Calculated properties

| Crystal | Space group | Case | Functional | Remark | Lattice thermal conductivity at 300 K for a defect concentration of 1 × 10¹⁷ cm⁻³ [W/(m·K)] | Lattice thermal conductivity at 300 K for a defect concentration of 1 × 10¹⁸ cm⁻³ [W/(m·K)] | κ_ph (T = 300 K, n_def = 1 × 10¹⁹ cm⁻³) [W/(m·K)] | Lattice thermal conductivity κ_L (300 K, 1e20 defects/cm³) [W/(m·K)] |
|---|---|---|---|---|---|---|---|---|
| 4H-carborundum | P6_3mc | molybdenum substituting for silicon, 4H polytype, quasi-cubic (k) Si site, neutral, 2 unpaired electrons, averaged over directions | r2SCAN + T-matrix and Boltzmann transport | this method missed its lab check; leaves out scattering by the defect's spin or reorientation | 425 | 398 | 311 | 171 |